First-principles data

compound  symmetry  method  remark  heat of formation [eV per atom]
Sr2SnS4  P21/m  HSE06 hybrid DFT  -  -1.50
NbMnPt2  I4/mmm  SevenNet-l3i5 (machine-learned potential)  not the ground state  -0.55
Mo3Co  Cmmm  MACE-MPA-0 (machine-learned potential)  -  0.09
W4Se3S3Te2  P1  rVV10  doubtful: it relaxed to a cell whose proportions differ from the given one's by over 8%  -0.47